Calculated properties

According to DFT-LDA, a (101) slab of MoIr3Al2 in #123 (d_slab = 13.8 Å) has an E_vac − EF of 4.5 eV.
At the DFT (PBEsol) level, LaScGa2 in Fm-3m (remark: without LO-TO splitting) shows a highest phonon wavenumber at q = 0 (without LO–TO splitting) of 170 cm⁻¹.
According to LDA+U+SOC, CeMnNi4 in F-43m has a density of electronic states g(E) within roughly 0.4 eV on either side of the Fermi level of 1.154 states/eV per atom, a max. atomic spin moment ms of 3.609 Bohr magnetons and a largest single-atom μ_orb (magnitude) of 0.053 Bohr magnetons.
According to HSE06 hybrid DFT, a neutral Al monovacancy in Cu2InAlO4 in #12 (32-site supercell) has a calculated width of the largest electronic gap close to EF of 0.925 eV, a calculated E_LUMO − E_HOMO of 0.260 eV, a total magnetization of the cell of 3 Bohr magnetons and a max. atomic spin moment ms of 0.450 Bohr magnetons.
At the r2SCAN meta-GGA level, Au4In4Te7Se in #8 shows a hole effective mass mh* harmonically averaged over directions of 0.416 m_e and an alloy formation enthalpy from the I-42m parent compounds AuInTe2 and AuInSe2 of 3.369 meV per atom.
At the HSE06 hybrid DFT level, a (110) slab of Hf2VC3 in #139 (d_slab = 4.5 Å) (remark: doubtful: it includes the strain energy of another functional's geometry) shows a surface energy σ of 1.6 J m-2.
According to DFT (PBEsol), the (100) surface of LaPt3Sb in I4mm (12.5 Å film) has a density of electronic states g(E) within roughly 0.2 eV on either side of the Fermi level of 0.540 states/eV per atom.
At the HISS level, a (10-10) slab of WNi2 in #191 (d_slab = 10.5 Å) shows a density of electronic states g(E) within roughly 0.2 eV on either side of the Fermi level of 0.683 states/eV per atom.